First-principles data

rev-vdW-DF2 gives monoclinic Hf2 S3 Te3 W1 (Cm, no. 8) a V/N of 24 Å^3/atom. WC gives Heusler CrFe2Si a N(E) within ~0.2 eV of EF of 1.401 states/eV per atom, an average electron speed at the Fermi level of 1.050 10⁵ m/s, a spin polarization near the Fermi level of 98.34 % and a maximum site-projected spin moment of 1.341 μ_B. PBE predicts that monoclinic Ge1 O6 Si2 (C2, no. 5) (+1% biaxial strain parallel to (001)) has a longest Ge–neighbour distance in the first coordination sphere of 1.754 angstrom and a relative change in the (001) interplanar spacing of -0.395 %. PBE predicts that tetragonal Al4 As3 O16 P1 (I-4, no. 82) (uniaxially strained by -1.5% along [001]) has an electron band mass of 0.66 m0.